Calculated properties

ScPSe [Pnma] by r2SCAN => EFG Vzz (Sc) -0.55 ×10²¹ V/m², asymmetry parameter η of the Sc EFG tensor 0.76, magnitude of the Sc quadrupole coupling constant 2.92 MHz, highest Sc NQR frequency 0.587 MHz, EFG Vzz (P) -10.2 ×10²¹ V/m², asymmetry parameter η of the P EFG tensor 0.56
Sr3Ag9Ga2 intermetallic [Immm] by r2SCAN => EFG Vzz (Ga) -5.25 ×10²¹ V/m², asymmetry parameter η of the Ga EFG tensor 0.81, magnitude of the Ga quadrupole coupling constant 21.7 MHz, highest Ga NQR frequency 12.0 MHz